{"formula": "Ta₂Nb₃Si₂B", "sg": "#46", "xc": "PBE", "net moment [μB per atom]": 0.0}
{"formula": "BaCd(SO4)2", "sg": "P-3", "xc": "HSE06", "net moment [μB per atom]": 0.0}
{"formula": "Rb2CuScCl6", "sg": "Fm-3m", "xc": "r²SCAN+rVV10", "net moment [μB per atom]": 0.0}
{"formula": "Rb₂AgRhCl₆", "sg": "#225", "xc": "r²SCAN+rVV10", "net moment [μB per atom]": 0.0}